| Formula | Space group | System | Functional | Remark | net spin moment [μB/atom] | measured |
|---|---|---|---|---|---|---|
| MnCr2GeS6 | R3 | R3 order with 100% unlike pairs | r²SCAN-L | - | 1.08 | - |
| MgVSe2 | C2/m | - | Hartree-Fock | - | 0.00 | - |
| tetragonal Ba2 Cl2 Co1 O2 | No. 139 | on the lattice of Sr2CoO2Cl2 | r²SCAN+rVV10 | - | 0.39 | - |
| Y2MnIr4As3 | P-4m2 | - | HSE06 | not the ground state | 0.40 | - |
| monoclinic Ca1 Fe1 N2 Sr1 | No. 12 | -2.25% uniaxial strain along [100] | HSE06 | - | 0.00 | - |
| tetragonal Cr1 Zn3 | No. 139 | spins ferromagnetic | MS0 | - | 0.82 | - |
| orthorhombic Co3 Si1 | No. 63 | - | r²SCAN | - | 0.84 | - |
| Ni10CuPd | P-6m2 | - | TM | - | 0.58 | - |
| orthorhombic Fe11 Si1 | No. 65 | at 6 GPa | r²SCAN | - | 2.28 | - |
| monoclinic Au1 Cr1 Se4 | No. 10 | spins 120° spiral | GGA-PBEsol | - | 0.00 | - |
| monoclinic Co1 Cu5 Ni1 | No. 8 | - | GGA-PBEsol | - | 0.20 | - |
| monoclinic Co5 Ge4 Ni1 | No. 6 | - | BEEF-vdW | - | 0.24 | - |
| tetragonal Co2 Ga1 Hf1 | No. 131 | - | r²SCAN | - | 0.30 | Co2 Ga1 Hf1 (Heusler): saturation moment per atom 0.15 μB |
| ScPd2Ni | P4/mmm | spins ferromagnetic | BEEF-vdW | - | 0.04 | - |
| MnNi8Cu2 | C2/m | - | r²SCAN | - | 0.79 | - |
| monoclinic K1 O3 Ru1 | No. 14 | +1% biaxial strain in the (001) plane | r²SCAN | doubtful: two programs disagree under PBEsol | 0.20 | - |